Calculated properties

According to HSE06+D3(BJ), GeH3BCl5PSn (#11) (1 GPa) (remark: doubtful) has a m_h* (harmonic average over directions) of 2.298 m_e.
At the rev-vdW-DF2 level, MnPdO4 (#12) (remark: doubtful) shows a m_h* (harmonic average over directions) of 3.369 m_e.
At the r²SCAN level, ordered AlAs0.375Sb0.625 (#160) shows a m_h* (harmonic average over directions) of 0.254 m_e.
According to PBEsol, Sc2TaNbO8 (P2) (remark: doubtful) has a m_h* (harmonic average over directions) of 2.521 m_e.
According to r²SCAN+D3(BJ), C6N6O3 (P21) (+2.25% biaxial strain in the (001) plane) (remark: doubtful) has a m_h* (harmonic average over directions) of 4.777 m_e.
According to WC, CsHgN3O6 (R3) (-3% biaxial strain in the (0001) plane) (remark: doubtful) has a m_h* (harmonic average over directions) of 1.267 m_e.
According to r²SCAN, ZnPbSn2O6 (#146) has a m_h* (harmonic average over directions) of 1.807 m_e.
At the rev-vdW-DF2 level, C10H8Br2F2N2Pd (P-1) (remark: doubtful) shows a m_h* (harmonic average over directions) of 3.419 m_e.